Calculations on YFe3Ga2 (P6/mmm) with r²SCAN yield an average QTAIM atomic volume of Y of 15.3 Å³, an average QTAIM atomic volume of Fe of 15.3 Å³ and an average QTAIM atomic volume of Ga of 15.9 Å³.

With r2SCAN+SOC, we obtain for LiBS2O8 (Pc) a spin-splitting energy ΔE (VB) of 4 meV and a conduction-band spin splitting of 0.00 meV.

With r²SCAN, we obtain for BaPt2InSn (P21/m) a density of states at the Fermi level of 0.57 per eV per atom.

With r²SCAN, we obtain for Ba6AgIn2N (P21/c) a dNN(Ba–N) of 2.74 Å, a dNN(Ba–Ag) of 3.30 Å and a dNN(Ba–In) of 3.57 Å.

With r2SCAN+rVV10, we obtain for MgGa2Br2Cl6 (P-3) an effective mass of electrons of 0.71 m₀.

Calculations on PdAu2Al6 (Immm) with r²SCAN yield a position of the reflectivity dip of 480 nm and a R_min at the reflectivity dip of 16 %.

With r²SCAN, we obtain for LaWO4Br (C2/m) an enthalpy of formation of -2.8 eV per atom.

Calculations on CrNi2Pd6 (Fmmm) with r²SCAN yield a magnetization of 0.057 T and a spin polarization P at the Fermi energy of 68 %.

Calculations on Na4P3 (Cmcm) with HSE06 yield a computed energy band gap of 0.0 eV.

With r²SCAN, we obtain for La2PtO4 (I4/mmm) an unscreened free-carrier plasma energy ħω_p of 1.80 eV, a lowest principal unscreened plasma frequency of 0.02 eV, a lowest-energy plasmon of 0.87 eV, an interband transition threshold of 1.83 eV, an extent of the optically clear region above the plasmon energy of 0.96 eV and a total solar absorptance of an opaque surface of 81 %.

With r²SCAN, we obtain for TiTaZn (Cmme) a magnitude of e²qQ/h at the Ta site of 1103 MHz, a highest ν_NQR(Ta) of 236 MHz, a Vzz at the Zn nucleus of -3.29 ×10²¹ V/m², a quadrupole asymmetry parameter for zinc of 0.33, a magnitude of e²qQ/h at the Zn site of 9.71 MHz and a highest ν_NQR(Zn) of 2.85 MHz.

With r2SCAN+rVV10, we obtain for RhTe6Br3 (R-3c) a 11 component of the elastic stiffness tensor in Voigt notation of 37.4 GPa, a 12 component of the elastic stiffness tensor in Voigt notation of 12.2 GPa, a 13 component of the elastic stiffness tensor in Voigt notation of 14.0 GPa, a 33 component of the elastic stiffness tensor in Voigt notation of 61.2 GPa, a 44 component of the elastic stiffness tensor in Voigt notation of 8.3 GPa and a 14 component of the elastic stiffness tensor in Voigt notation of 6.6 GPa.

Calculations on Pd4PtAu5 (P-1) with r²SCAN yield a density of states at the Fermi level of 0.61 per eV per atom.

Calculations on NaBiMgBr6 (P-31c) with r2SCAN+rVV10 yield a Vzz at the Br nucleus of -19.5 ×10²¹ V/m², a quadrupole asymmetry parameter for bromine of 0.83, a magnitude of e²qQ/h at the Br site of 146 MHz and a highest ν_NQR(Br) of 80.9 MHz.

With r2SCAN+rVV10, we obtain for TaNb2Te4Se2 (P3m1) a partial DOS of Ta 5d states at EF per eV and Ta atom of 1.28, a partial DOS of Nb 4d states at EF per eV and Nb atom of 0.53, a partial DOS of Te 5s states at EF per eV and Te atom of 0.005, a partial DOS of Te 5p states at EF per eV and Te atom of 0.11 and a partial DOS of Se 4p states at EF per eV and Se atom of 0.12.

With r2SCAN+rVV10, we obtain for AuF2 (Cmce) a B/G ratio of 3.53, a longitudinal elastic wave velocity (vl) of 2.85 km/s, a transverse speed of sound of 1.29 km/s, a mean sound velocity vm of 1.46 km/s, a θD of 177 K and a minimum lattice thermal conductivity of 0.50 W/m·K.